Calculated properties

DFT-HSE06 run on α-Al₂O₃, calcium-hafnium pair (Ca_{Al}–Hf_{Al}), charge -1, spin 1/2, about C3 symmetry, nucleus: O with 2 Al at 1.81 to 1.82 Å, 1 Hf at 2.13 Å and 1 Ca at 2.29 Å, 2.13 Å from the atom with the most spin, mean of 3 alike finished: oxygen-17 hyperfine interaction tensor eigenvalue closest to zero = -1.01 MHz, ¹⁷O HFC principal value Aii (second largest in magnitude) = -1.37 MHz, principal component of A(¹⁷O) with the largest absolute value = -9.79 MHz, core correction A1c to the ¹⁷O Fermi-contact hyperfine coupling = 1.35 MHz
DFT-HSE06 run on m-HfO₂, carbon-copper pair (C_{O}–Cuᵢ), charge 0, spin 1/2, on the O site with 4 Hf at a mean 2.20 Å, about C1 symmetry, nucleus: O with 4 Hf at 2.11 to 2.27 Å, 2.73 Å from the atom with the most spin finished: oxygen-17 hyperfine interaction tensor eigenvalue closest to zero = -5.35 MHz, ¹⁷O HFC principal value Aii (second largest in magnitude) = -5.49 MHz, principal component of A(¹⁷O) with the largest absolute value = -13.6 MHz, core correction A1c to the ¹⁷O Fermi-contact hyperfine coupling = 2.00 MHz
DFT-HSE06 run on β-Ga₂O₃ (C2/m), substitutional beryllium impurity at the gallium site (Be_{Ga}), charge +1, spin 1, on the Ga site with 4 O at a mean 1.84 Å, about C1 symmetry, nucleus: O with 3 Ga at 1.87 to 1.99 Å, 4.65 Å from the atom with the most spin (remark: a lower, rearranged state exists) finished: oxygen-17 hyperfine interaction tensor eigenvalue closest to zero = -5.53 MHz, ¹⁷O HFC principal value Aii (second largest in magnitude) = -5.59 MHz, principal component of A(¹⁷O) with the largest absolute value = -59.6 MHz, core correction A1c to the ¹⁷O Fermi-contact hyperfine coupling = 15.3 MHz
DFT-HSE06 run on baddeleyite (O₂Zr), substitutional tungsten impurity at the zirconium site (W_{Zr}), charge 0, spin 1, about C1 symmetry, nucleus: O with 3 Zr at 2.17 to 2.28 Å and 1 W at 2.20 Å, 2.2 Å from the atom with the most spin finished: oxygen-17 hyperfine interaction tensor eigenvalue closest to zero = 0.08 MHz, ¹⁷O HFC principal value Aii (second largest in magnitude) = -1.99 MHz, principal component of A(¹⁷O) with the largest absolute value = 4.62 MHz, core correction A1c to the ¹⁷O Fermi-contact hyperfine coupling = 0.55 MHz
DFT-HSE06 run on α-quartz O₂Si (P3₂21), zirconium-copper pair (Zr_{Si}–Cuᵢ), charge 0, spin 1/2, about C1 symmetry, nucleus: O with 1 Si at 1.59 Å and 1 Zr at 2.00 Å, 2.44 Å from the atom with the most spin (remark: this charge is never the stable one) finished: oxygen-17 hyperfine interaction tensor eigenvalue closest to zero = -28.5 MHz, ¹⁷O HFC principal value Aii (second largest in magnitude) = -29.1 MHz, principal component of A(¹⁷O) with the largest absolute value = -74.5 MHz, core correction A1c to the ¹⁷O Fermi-contact hyperfine coupling = 12.0 MHz
DFT-HSE06 run on HfO₄Zr (Pc), tungsten-vacancy pair (W_{Hf}–Vac_{Hf}), polar orthorhombic phase, Hf and Zr in alternate (001) planes, charge -1, spin 1/2, about C1 symmetry, nucleus: O with 2 Zr at 2.15 to 2.28 Å, 2 Hf at 2.17 to 2.25 Å and 1 O at 2.23 Å, 2.23 Å from the atom with the most spin (remark: this charge is never the stable one) finished: oxygen-17 hyperfine interaction tensor eigenvalue closest to zero = -21.1 MHz, ¹⁷O HFC principal value Aii (second largest in magnitude) = -21.3 MHz, principal component of A(¹⁷O) with the largest absolute value = -98.3 MHz, core correction A1c to the ¹⁷O Fermi-contact hyperfine coupling = 21.5 MHz